adsorbed SF6 on alpha-quartz SiO2(0001), 9.7 geminal SiOH/nm² (not dissociated, surface concentration 0.70E14 cm-2) was studied in r²SCAN+rVV10, where its E_def,surf equals 0.00 eV, its adsorbate preparation energy equals 0.00 eV, its interaction term of the adsorption energy, with adsorbate and surface in their deformed geometries equals -0.29 eV and its nonlocal vdW term of the adsorption energy equals -0.20 eV.